Simulation summary

We ran rev-vdW-DF2 on Rh(hfac)(CO)2 adsorbed on Rh(111) precovered with 0.6 hfac per nm² (1.57 nm² cell, hfac: hexafluoroacetylacetonate) and found that its Bader net charge Q_ads is -0.82 e, its Δφ on adsorption is 0.24 eV and its highest harmonic vibrational frequency of the adsorbate is 3062 cm⁻¹.
We ran rev-vdW-DF2 on dmap adsorbed on Ni/Si-terminated NiSi(111) precovered with 13.0 Si per nm² (1.54 nm² cell, dmap: 1-dimethylamino-2-propoxide) (remark: the search may have missed a lower arrangement of the layer) and found that its Bader net charge Q_ads is -0.79 e, its Δφ on adsorption is -1.20 eV and its highest harmonic vibrational frequency of the adsorbate is 3040 cm⁻¹.
We ran rev-vdW-DF2 on CH₃CH₂I adsorbed on Ir(111) precovered with 2.5 Me-amd per nm² (1.61 nm² cell, Me-amd: N,N'-dimethylacetamidinate) and found that its Bader net charge Q_ads is 0.16 e, its Δφ on adsorption is -0.16 eV and its highest harmonic vibrational frequency of the adsorbate is 3048 cm⁻¹.
When CH3O adsorbed on Ru(10-15) precovered with 2.4 Me-amd per nm² (1.69 nm² cell, Me-amd: N,N'-dimethylacetamidinate) is calculated with rev-vdW-DF2, the Bader net charge Q_ads is -0.56 e, the Δφ on adsorption is 0.02 eV and the highest harmonic vibrational frequency of the adsorbate is 2916 cm⁻¹.